| formula | space group | case | method | strain-induced change in total energy [meV atom⁻¹] | average in-plane normal stress (+ tensile, − compressive) [GPa] |
|---|---|---|---|---|---|
| InAlP<sub>2</sub> | #115 | under biaxial strain of +2% in the (001) plane | WC | 5.793 | 1.964 |
| chalcopyrite AgTlSe<sub>2</sub> | #122 | under biaxial strain of -2.25% in the (100) plane | r2SCAN | 3.141 | -0.770 |
| Si | #12 | (001)-plane biaxial strain: +4.5%, cell clamped out of plane | PET-OMAD-S (machine-learned potential) | 43.99 | 6.894 |
| LiNbO3-type ZnSnO3 | R3c | +2% biaxial strain in the (11-20) plane | BLYP | 7.052 | 4.740 |